Simulation summary

Formula, System, Method, Remark, ¹⁷O quadrupolar coupling constant C_Q [MHz]
amorphous InGaZnO4 (cooled at 270 K/ps), "O atom (bonded to 3 In at 2.04 to 2.15 Å), defect-free, quenched sample 8", LAK on r²SCAN geometries, such values missed their lab check; a learned potential made the glass, 3.81